First-principles data

Formula & System & Functional & Remark & Result \\
\hline
Mo–N(CH₃)₂ bond scission step Mo((CH₃)₃CN)2(N(CH₃)₂)2* → Mo((CH₃)₃CN)2(N(CH₃)₂)* + N(CH₃)₂* on an Mo(321) surface carrying 5.4 Al atoms nm⁻² & slab cell with a surface area of 1.67 nm² & harmonic transition-state theory on RPBE//rev-vdW-DF2 & may be too fast, as any rise to the separated fragments isn't counted; the reactant is unbound in this method, so this means little & lg(k_fwd/s⁻¹) at 200 °C 13.0; lg(k_fwd/s⁻¹) at 300 °C 13.1; lg(k_fwd/s⁻¹) at 400 °C 13.1 \\
reaction Ru(tmm)(CO)3* → Ru(tmm)(CO)2* + CO* on Ru(10-15) precovered with 8.9 NH per nm² & 1.69 nm² cell, tmm: trimethylenemethane & harmonic transition-state theory on optB88-vdW//rev-vdW-DF2 & the same calculation in rev-vdW-DF2 missed its lab check on clean surfaces' barriers; may be too fast, as any rise to the separated fragments isn't counted & lg(k_fwd/s⁻¹) at 200 °C 10.8; lg(k_fwd/s⁻¹) at 300 °C 11.2; lg(k_fwd/s⁻¹) at 400 °C 11.4; log10 of the reactive sticking probability at 300 °C, assuming no blocking by the layer 0.0 \\
BH₃(ads) → BH₂(ads) + H(ads) on acetylacetonate-covered Rh(211) (1.7 ligands/nm²) & 1.78 nm² cell, acac: acetylacetonate & harmonic transition-state theory on r2SCAN+rVV10//rev-vdW-DF2 & the same calculation in rev-vdW-DF2 missed its lab check on clean surfaces' barriers; the slab's lower magnetic state isn't used & lg(k_fwd/s⁻¹) at 200 °C 13.0; lg(k_fwd/s⁻¹) at 300 °C 13.1; lg(k_fwd/s⁻¹) at 400 °C 13.1 \\
dissociation of adsorbed Ir(CH₂CHCH₂)₃ to adsorbed Ir(CH₂CHCH₂)₂ and CH₂CHCH₂ on the Ir(211) surface with CO preadsorbed at a coverage of 7.7 nm⁻² & slab cell with a surface area of 1.82 nm² & harmonic transition-state theory on RPBE//rev-vdW-DF2 & may be too fast, as any rise to the separated fragments isn't counted; the reactant is unbound in this method, so this means little & lg(k_fwd/s⁻¹) at 200 °C 5.6; lg(k_fwd/s⁻¹) at 300 °C 6.8; lg(k_fwd/s⁻¹) at 400 °C 7.6 \\